At the r²SCAN level, Ir at the vanadium position (Ir_{V}) in Mg3V2O8 (magnesium vanadium oxide) [Cmce] (1 in 4) shows a substitutional energy of 9.02 eV. According to PBEsol, a neutral O vacancy in LaCu7O12 [Im-3] (40-atom cell) has a near-Fermi-level density of states (DOS, window half-width ≈ 0.4 eV) of 0.481 states/eV per atom. According to r²SCAN, Li2PbGeSe4 [I-42m] has a me* of 0.37 m₀. According to LDA, a (100)-oriented intermetallic Sc3Pd2 surface [P4/mbm] (7.3 Å film) has a work function φ of 3.82 eV.